Calculated properties

orthorhombic AsBrCl4 (space group Pmmn); HSE; calculated energy gap: 2.38 eV
tetragonal HgCdP4N8 (space group P-4); r²SCAN; density: 5.53 g cm⁻³; formation energy with respect to competing phases: -15 meV/atom; cohesive energy E_c: 4.16 eV per atom
rhombohedral Al3MoO6 (space group R3); r2SCAN+U; maximum local magnetic moment: 1.73 μ_B; magnetization: 0.00 T; E(lowest non-FM order) − E(FM): -3 meV per magnetic atom
orthorhombic Rb7Au5O2 (space group Immm); GGA-PBE; magnetic moment: 0.00 Bohr magnetons per atom
LaMnC2 (space group Amm2); r²SCAN; maximum local magnetic moment: 2.67 μ_B; magnetization: 0.46 T; spin polarization ratio at the Fermi energy (absolute value): 19 %; E(lowest non-FM order) − E(FM): 55 meV per magnetic atom
trigonal Sc2CI2 (space group P-3m1); r2SCAN+rVV10; V/N: 23.1 A^3/atom
orthorhombic LiSi2N3 (space group Cmc21); HSE; magnetic moment: 0.00 Bohr magnetons per atom
rhombohedral Li7TaO6 (space group R3); r²SCAN; density: 4.22 g cm⁻³; formation energy with respect to competing phases: 35 meV/atom; cohesive energy E_c: 4.95 eV per atom
trigonal K3OsTa2O9 (space group P-3m1); r²SCAN; formation energy per atom: -2.44 eV per atom
monoclinic CaV2O6 (space group Cm), spin-restricted; r²SCAN; calculated energy gap: 2.76 eV
orthorhombic Li2Tl2SnTe4 (space group Fmm2); r2SCAN+rVV10; magnetic moment: 0.00 Bohr magnetons per atom
rhombohedral W5Os3B2C5 (space group R3m), spin-restricted; r²SCAN; density: 16.29 g cm⁻³; cohesive energy E_c: 7.75 eV per atom; DOS(E_F): 0.199 per eV per atom
tetragonal VIr8 (space group I4/mmm); GGA-PBE; bulk modulus K: 335 GPa
tetragonal NaMn2CuP2 (space group P4/nmm); r²SCAN; spin polarisation of the current along its most favourable direction: 0.0 %; maximum altermagnetic splitting ΔE_max: 0.00 eV; mean altermagnetic band splitting: 0.000 eV; altermagnetic (AM) stabilisation energy ΔE = min(E_non-AM) − min(E_AM): -1.1 meV per magnetic atom
tetragonal Rh2TiAl (space group I4/mmm); r²SCAN; density: 8.31 g cm⁻³; formation energy with respect to competing phases: -62 meV/atom; cohesive energy E_c: 5.87 eV per atom; DOS(E_F): 0.31 per eV per atom
hexagonal RbNbBr3 (space group P63/mmc); r2SCAN+rVV10; density: 4.65 g cm⁻³; formation energy with respect to competing phases: 83 meV/atom; cohesive energy E_c: 3.75 eV per atom
Os7IrB2 (space group P3m1); GGA-PBE; V/N: 12.8 A^3/atom
monoclinic PdVBr4 (space group P2/m); r²SCAN (remark: the magnetic order is undecided); maximum local magnetic moment: 2.44 μ_B; magnetization: 0.07 T; spin polarization ratio at the Fermi energy (absolute value): 100 %
tetragonal PdCu6Zn (space group P4/mmm); r²SCAN; bulk modulus K: 161 GPa
monoclinic Ga2CrS2Cl2 (space group Cm); r²SCAN; formation energy per atom: -1.04 eV per atom
cubic LiCa2In (space group Fm-3m); the RPA on formation and cohesion (on PBEsol's orbitals); cohesive energy in the random-phase approximation: 2.03 eV per atom
hexagonal ZrOsGe (space group P-62m); r²SCAN; V/N: 16.6 A^3/atom
trigonal Rb2LiVCl6 (space group P-3m1); r2SCAN+rVV10 (remark: the magnetic order is undecided); maximum local magnetic moment: 1.71 μ_B; magnetization: 0.00 T
Li2CrO3 (space group P-1); r2SCAN+U; density: 3.26 g cm⁻³
AlAsO4 (space group P3121); r²SCAN; density: 3.34 g cm⁻³; formation energy with respect to competing phases: -91 meV/atom; cohesive energy E_c: 5.15 eV per atom [lab value: density = 3.32 g/cm³ (alarsite)]
PtSn2O6 (space group Pnnm); r²SCAN; formation energy per atom: -1.38 eV per atom
monoclinic HfTi2N3Cl3 (space group P2/c), temperature: 300; Boltzmann equation in r2SCAN+rVV10; average κ_L at 300 K (BTE, r2SCAN): 6.61 W/(m K); lattice contribution to the thermal conductivity along the least conducting axis at 300 K, calculated by solving the BTE with the r²SCAN functional: 1.12 W/(m K); max/min LTC anisotropy at 300 K (DFT-r2SCAN + BTE): 9.53; average relative linewidth ⟨Γ/ω⟩ at 300 K from the r2SCAN phonon Boltzmann equation: 2.0 %; wave-like tunneling fraction of the lattice thermal conductivity at 300 K from the Boltzmann transport equation with r2SCAN: 4 %
trigonal Sc2CBrCl (space group P3m1); r2SCAN+rVV10; V/N: 19.0 A^3/atom
rhombohedral MoCrB4 (space group R3m); r²SCAN; shear modulus G: 243 GPa; modulus of elasticity in tension: 575 GPa
monoclinic W6Ni3Si4 (space group C2/m); r²SCAN; density: 13.72 g cm⁻³; formation energy with respect to competing phases: 53 meV/atom; cohesive energy E_c: 6.46 eV per atom; DOS(E_F): 0.54 per eV per atom
rhombohedral NiF3 (space group R-3); r2SCAN+U; E_AFM − E_FM at the same geometry: 10.8 meV per magnetic atom; shift in FM stabilisation energy relative to antiparallel order for each 1% of volume expansion: 0.42 meV per magnetic atom; excess volume ΔV/V of the FM configuration over the antiparallel configuration: 0.14 %; ferromagnetic moment size normalised to that in the antiparallel configuration: 1.06
rhombohedral PdAlO2 (space group R-3m); r²SCAN; calculated energy gap: 0.00 eV